Computed values

With optB88-vdW//rev-vdW-DF2, we obtain for the reaction MoO* → Mo* + O* on Mo(110) precovered with 7.1 C per nm² (1.12 nm² cell) (remark: the same calculation in rev-vdW-DF2 missed its lab check on clean surfaces' barriers; the surface itself rearranges; the layer rearranges into a higher form than its reference, and a lower one may exist; the layer has a lower arrangement that the search missed; the search may have missed a lower arrangement of the layer; may include a further rebuilding of the surface; only an estimate, as no saddle converged) a reaction barrier measured from the adsorbed reactant of 0.92 eV.
Calculations on RuO(CH2CHCHCH2)(a) → Ru(CH2CHCHCH2)(a) + O(a) on the Ru(10-11) facet with RPBE//rev-vdW-DF2 yield a reaction barrier measured from the adsorbed reactant of 0.23 eV.